DFT results

Na on W's site in amorphous WN, mean over sites by RPBE on r2SCAN geometries (remark: not checked against measurements; a learned potential made the glass) => substitution energy (against bulk Na and bulk W) 0.35 eV